Computed values

Within TM, Co4 Ni1 Pd3 (No. 166) (remark: doubtful: it includes the strain energy of another functional's geometry) is found to have a formation energy of 0.11 eV/atom.